First-principles data

According to HSE06 hybrid DFT, tetragonal CaLaIr4As4 (P4/mmm, #123) has a calculated bandgap energy of 0.00 eV.